DFT results

Crystal; Case; Theory; Remark; Fermi contact term of the ¹¹⁹Sn hyperfine interaction [MHz]; Anisotropic ¹¹⁹Sn hyperfine coupling constant b (A∥ = a + 2b) [MHz]
cassiterite (tin dioxide); Zn-on-Sn substitution neighboring a Sb-on-Sn substitution (Zn_Sn–Sb_Sn), charge +1, spin 1, about C1 symmetry, nucleus: Sn with 6 O at 2.00 to 2.14 Å, 2.14 Å from the atom with the most spin; r²SCAN on HSE06 geometries; the isotropic part lacks core polarization; 77.9; 2.66